Calculated properties

compound  symmetry  theory  remark  result
monoclinic Ni8Si2P  C2/m  DFT (r2SCAN)  -  field gradient Vzz (Si) 0.99 ×10²¹ V/m²; field gradient's asymmetry (Si) 0.75; field gradient Vzz (P) 2.09 ×10²¹ V/m²; field gradient's asymmetry (P) 0.47
cubic Er3Ni6Si2  Im-3m  DFT (r2SCAN)  -  plasma frequency 1.41 eV; rms Fermi velocity 2.26 ×10⁵ m/s; resistivity times mean free path 60.5 ×10⁻¹⁶ Ω m²
NpHfN2Te  P21/m  DFT (r2SCAN)  -  energy above hull 30 meV/atom; cohesive energy 6.16 eV/atom; density 9.71 g/cm³; formation energy with spin-orbit coupling -1.643 eV/atom
Ho(SeO3)F  P21/c  DFT (r2SCAN)  -  shear modulus 48.6 GPa; Young's modulus 120 GPa; Poisson ratio 0.23; density 6.50 g/cm³; hydrostatic bulk modulus 70.0 GPa; universal anisotropy index 0.67
tetragonal V6FeCo  I4/mmm  DFT (r2SCAN)  -  energy of formation -0.09 eV/atom
tetragonal Ca2Ir4Ge3Sb  P-4m2  DFT (r2SCAN)  -  electrons per atom (filled shells, Sb 5s) 1.5; band centre from the Fermi level (filled shells, Sb 5s) -10.69 eV; electrons per atom (filled shells, Sb 5p) 3.3; band centre from the Fermi level (filled shells, Sb 5p) -4.67 eV
tetragonal Zr2MnZn  P4/mmm  DFT (r2SCAN)  -  resistivity times mean free path along worst axis 14.8 ×10⁻¹⁶ Ω m²; spin polarisation of current 0.0 %
rhombohedral Pa2NpO7  R-3m  DFT (r2SCAN)  -  mean electron mass 5.60 m_e
Mg4Ir7Si6  Im-3m  DFT (r2SCAN)  -  mean Bader charge (Mg) 1.67 e; mean Bader charge (Ir) -1.39 e; mean Bader charge (Si) 0.51 e
cubic Cs2TlCrF6  Fm-3m  r²SCAN+U  -  energy above hull 0.0 meV/atom; density 5.48 g/cm³; formation energy with spin-orbit coupling -2.885 eV/atom
tetragonal Ti2CoCu  P4/mmm  DFT (r2SCAN)  -  resistivity times mean free path along worst axis 15.0 ×10⁻¹⁶ Ω m²; spin polarisation of current -54 %
monoclinic Ag6Zn2Ga  C2/c  DFT (r2SCAN)  -  electrons per atom (filled shells, Ag 4d) 9.8; band centre from the Fermi level (filled shells, Ag 4d) -5.20 eV; electrons per atom (filled shells, Zn 3d) 10; band centre from the Fermi level (filled shells, Zn 3d) -7.78 eV; electrons per atom (filled shells, Ga 4s) 1.5; band centre from the Fermi level (filled shells, Ga 4s) -6.31 eV
monoclinic Na3CrNp2N6  C2/m  DFT (r2SCAN)  -  volume 13.1 Å³/atom
cubic Ba2SmRuO6  Fm-3m  hybrid DFT (HSE06)  4f levels left out  calculated band gap 2.23 eV
Y4GaTe3  Cmmm  r²SCAN+rVV10  -  colour CIELAB (L*) 61; colour CIELAB (a*) 2; colour CIELAB (b*) 2; colour CIELAB (C*) 3
orthorhombic Y(HSeO3)(SeO3)·2H2O  P212121  r²SCAN+rVV10  -  mean Bader basin volume (Y) 11.9 Å³; mean Bader basin volume (H) 1.7 Å³; mean Bader basin volume (Se) 16.2 Å³; mean Bader basin volume (O) 15.7 Å³